Simulation summary

At the HSE06 on r²SCAN geometries level, an O atom (bonded to 1 In and 2 Ga; to 1 In, 2 Ga and 1 Zn without the defect; 2.75 Å from the defect) at an O vacancy holding two H (charge 0; as two H on metals; the missing O was bonded to 1 In, 1 Ga and 1 Zn; nearest metals Ga at 1.9 Å, Zn at 2.3 Å, In at 2.5 Å, Ga at 2.8 Å and Ga at 3.1 Å) in amorphous-phase InGaZnO4 (remark: such values missed their lab check; a learned potential made the glass; includes a lasting rearrangement of the glass) shows a ¹⁷O C_Q of 3.48 MHz.